First-principles data

| compound | space group | theory | mean distance d<sub>avg</sub> of the 12 nearest atoms from the Ca site [Å] |
|---|---|---|---|
| CaCu<sub>2</sub>SiSe<sub>2</sub>Te<sub>2</sub> | C2 | hybrid DFT (HSE06) | 3.581 |
| CaInGe | C2/m | DFT (r2SCAN) | 3.380 |